formula; system; method; remark; result
β-Si3N4(0001) with 6.0 OH and 6.0 NH per nm², carrying the product of O-H* + MoO2Br2 → O-MoO2Br* + HBr; reaction MoO2Br* + H2 → MoHO2* + HBr, 1.50 nm² cell, gas at 10 Pa; transition-state theory on optB88-vdW//r²SCAN+rVV10; "not checked against measurements; the reference surface relaxed to a lower form; the slab has a lower form"; "Arrhenius activation energy of the reaction from the adsorbed state (250 °C) 1.44 eV; log10 of the rate constant of the reaction from the adsorbed state in s⁻¹ (250 °C) -3.8; log10 of the reverse rate constant in s⁻¹ (250 °C) 9.9; Arrhenius activation energy of desorption of the gaseous product (250 °C) 0.24 eV; log10 of the rate constant of desorption of the gaseous product in s⁻¹ (250 °C) 12.2; log10 of the reaction probability per collision (250 °C) -16.9"
amorphous SiO2 with 4.1 OH per nm²; "reaction O-H* + MoCl5 → O-MoCl4* + HCl at a full inhibitor layer of pivalic acid (bound by tBuCOOH + OH* → C5H9O2* + H2O; 2.8 per nm²), less one molecule per cell,, 1.45 nm² cell, gas at 10 Pa"; transition-state theory on optB88-vdW//r²SCAN+rVV10; "not checked against measurements; one patch of a glass that a learned potential made; the slab has a lower form; with estimated vibrations"; "Arrhenius activation energy of the reaction from the adsorbed state (400 °C) 1.07 eV; log10 of the rate constant of the reaction from the adsorbed state in s⁻¹ (400 °C) 5.2; log10 of the reverse rate constant in s⁻¹ (400 °C) 8.5; Arrhenius activation energy of desorption of the gaseous product (400 °C) 0.27 eV; log10 of the rate constant of desorption of the gaseous product in s⁻¹ (400 °C) 12.3; log10 of the reaction probability per collision (400 °C) -3.5"
bare Ru(0001); "reaction HfCl4 → HfCl3* + Cl* at a full inhibitor layer of thiophene (bound by thiophene → C4H4S*; 2.5 per nm²), 1.57 nm² cell, gas at 10 Pa"; transition-state theory on optB88-vdW//r²SCAN+rVV10; "not checked against measurements; an unconfirmed saddle; with estimated vibrations"; "Arrhenius activation energy of the reaction from the adsorbed state (250 °C) 0.39 eV; log10 of the rate constant of the reaction from the adsorbed state in s⁻¹ (250 °C) 9.4; log10 of the reverse rate constant in s⁻¹ (250 °C) 11.1; log10 of the forward rate per site in s⁻¹, ignoring the reverse reaction (250 °C) 4.0"